Simulation summary

According to r²SCAN, Al_In near the a-Al2O3/bixbyite In2O3(001) interface (6.6 Å into the bixbyite In2O3 from interface 1) (remark: one site in one model; the same calculation in HSE06 missed its lab check) has an EV-referenced ε(+2/0) of bixbyite In2O3 of 0.16 eV.